gamma-MgH2 (space group Pbcn) by G0W0@r2SCAN => computed least direct gap by G0W0, before the exciton 6.33 eV